## triclinic C6Pb2Si3Sn (P1)
r2SCAN+rVV10+SOC results
electronic DOS in a window of about ±0.4 eV centered on the Fermi energy: 0.091 states/eV per atom

## rhombohedral Ge3Sb2Se2Te4 (R3m)
rev-vdW-DF2 results
electronic DOS in a window of about ±0.4 eV centered on the Fermi energy: 0.279 states/eV per atom